Calculated properties

an O vacancy with added H near the interface of HfO2 on Si(001), 6.5 Å into the amorphous HfO2 from interface 1, the upper (001) face of Si against HfO2 | HISS (remark: one site in one model; a lower structure may be missing; not checked against measurements) | ΔE_rxn for passivation (ref. molecular H2, E_F at Si midgap, neg. = exothermic) -1.14 eV